Calculated properties

With r2SCAN+rVV10, we obtain for RbZnAuS2 in Cmme a heat of formation of -0.89 eV per atom. With r²SCAN, we obtain for Hf4NiPd in P4/mcc a heat of formation of -0.39 eV per atom. Calculations on Hf3IrCu2 in P-3m1 with r²SCAN yield a heat of formation of -0.47 eV per atom. With r²SCAN, we obtain for YSc in C2/m a heat of formation of 0.04 eV per atom. With r²SCAN, we obtain for Ba3Pt2In9 in Immm a heat of formation of -0.57 eV per atom. With r²SCAN, we obtain for V4GeC2S in P-6m2 a heat of formation of -0.69 eV per atom. With r²SCAN, we obtain for Sc2HfZn3 in P-3m1 a heat of formation of -0.33 eV per atom. Calculations on Y3ScPd2 in Immm with r²SCAN yield a heat of formation of -0.54 eV per atom. With r²SCAN, we obtain for Sc2Ir5GaSi2 in P4/mbm a heat of formation of -0.94 eV per atom. With r2SCAN+U, we obtain for Pb2CoNpO8 in Cmmm a heat of formation of -1.69 eV per atom. With r²SCAN, we obtain for Mg2Ru5SnSi2 in P4/mbm a heat of formation of -0.31 eV per atom. Calculations on MgInSn in P2/m with r²SCAN yield a heat of formation of -0.03 eV per atom. With r2SCAN+rVV10, we obtain for Ba6AuO2 in C2/c a heat of formation of -1.38 eV per atom. Calculations on USe2Cl2 in C2/m with r2SCAN+rVV10 yield a heat of formation of -1.60 eV per atom. With r²SCAN, we obtain for Lu2PtSi in Amm2 a heat of formation of -1.11 eV per atom. With r2SCAN+rVV10, we obtain for TlIn2I3 in P21/m a heat of formation of -0.59 eV per atom.